{"formula": "amorphous phase of InGaZnO4 (3 K/ps quench)", "case": "O atom (bonded to 2 In and 1 Ga; 2.63 Å from the defect) at interstitial H (charge -1; as H on metal; nearest metals Zn at 1.6 Å, In at 1.8 Å, In at 3.4 Å, In at 3.4 Å and Zn at 3.4 Å)", "xc": "r2SCAN meta-GGA", "remark": "such values missed their lab check; a learned potential made the glass; usually not the lowest form at this charge; includes a lasting rearrangement of the glass", "oxygen-17 quadrupolar coupling C_Q [MHz]": 4.76, "quadrupolar asymmetry": 0.20}
{"formula": "amorphous SiO2 with 4.1 Si-CH3 per nm²", "case": "etch step (*O)3Si(CH3) + HF(g) + H2O(g) → (*O)3SiF + CH4(g) + H2O(g) (HF replacing CH3, with H2O as the proton's relay), at a site where one Si atom starts bonded to O at 1.62, O at 1.64, O at 1.67, C at 1.85 Å, 1.45 nm² cell", "xc": "RPBE//r2SCAN+rVV10", "remark": "not checked against measurements; may include the release of crowding strain; one patch of a glass that a learned potential made; one site of one small amorphous model", "reaction energy from the separated reactants to the separated products [eV]": -1.66, "reaction energy before product desorption, relative to the separated reactants [eV]": -1.60, "total desorption energy of both gaseous products [eV]": -0.06}